formula & space group & case & functional & remark & formation energy E$_f$ [eV] \\
\hline
Ta$_2$Ni$_5$ & C2/c & neutral interstitial Ta (Ta$_\text{i}$), 28-atom cell, Ni-rich & TM & doubtful: it includes the strain energy of another functional's geometry & 6.13 \\
CaRh4P3 & P4/mmm & neutral Rh vacancy, 32-atom cell, from the pure elements & DFT-r2SCAN & - & 1.70 \\
WMoSiGe$_3$ & Amm2 & neutral Si antisite on the W site (Si$_\text{W}$), 36-atom cell, from the pure elements & BEEF-vdW & doubtful: it includes the strain energy of another functional's geometry & 3.90 \\
FeCo$_2$PtNi$_4$ & P4mm & neutral Ni vacancy (V$_\text{Ni}$) (next to 4 Co, 4 Ni and 4 Pt), 32-atom cell, from the pure elements & DFT-r2SCAN & - & 1.28 \\
ordered Ga$_{0.25}$Al$_{0.75}$As & P3m1 & neutral As vacancy (V$_\text{As}$) (site 4 of 8), 64-atom cell, from the pure elements & r2SCAN+D3(BJ)-ATM & doubtful: it includes the strain energy of another functional's geometry & 4.33 \\
TaSnSSe$_3$ & P3m1 & neutral Sn antisite on the Ta site (Sn$_\text{Ta}$), 24-atom cell, from the pure elements & PET-OMat-S (machine-learned potential) & doubtful: it includes the strain energy of another functional's geometry & 1.67 \\
SnSi9 & I-4 & neutral Si vacancy (site 2 of 3), 30-atom cell, Sn-rich & DFT-PBEsol & - & 2.84 \\
V15Rh & Pm-3m & neutral V vacancy (site 1 of 4), 32-atom cell, Rh-rich & optB88-vdW & doubtful: it includes the strain energy of another functional's geometry & 2.48 \\
La$_2$Ir$_4$GaAs$_3$ & P$\bar{4}$m2 & neutral Ir vacancy (V$_\text{Ir}$) (site 3 of 3), 30-atom cell, from the pure elements & DFT-HSE06 & doubtful: it includes the strain energy of another functional's geometry & 1.10 \\
TiPd6In & P4/mmm & neutral Ti-on-Pd antisite (next to 8 Pd and 4 Ti), 32-atom cell, from the pure elements & DFT-r2SCAN & - & 0.05 \\
HfPd$_6$Zn$_5$ & Cmmm & neutral Zn antisite on the Pd site (Zn$_\text{Pd}$) (next to 2 Hf, 4 Pd and 6 Zn), 36-atom cell, from the pure elements & PET-MAD-S 1.6 (machine-learned potential) & - & 1.43 \\
Zr$_5$Pb$_3$Te & P6$_3$/mcm & neutral Zr vacancy (V$_\text{Zr}$) (8-fold site), 36-atom cell, from the pure elements & PET-OMAD-S (machine-learned potential) & - & 1.94 \\